DFT results

With transition-state theory on HSE06-D3(BJ)//r²SCAN+rVV10, we obtain for the reaction [C2F3O2]* + Mo(CO)6 → [C2F3O2]Mo(CO)5* + CO at a full inhibitor layer of CF3COOH (bound by CF3COOH + NH2* → C2O2F3* + NH3; 3.4 per nm²) on amorphous Si3N4 with 4.3 NH2 and 4.3 NH per nm² (1.16 nm² cell, gas at 10 Pa) (remark: not checked against measurements; its edge-sharing tetrahedra may be unusually reactive; one patch of a glass that a learned potential made; the slab has a lower form; with estimated vibrations) a Arrhenius activation energy of the reaction from the adsorbed state (250 °C) of 1.40 eV, a log10 of the rate constant of the reaction from the adsorbed state in s⁻¹ (250 °C) of -0.8, a log10 of the reverse rate constant in s⁻¹ (250 °C) of 10.2 and a log10 of the reaction probability per collision (250 °C) of -13.7.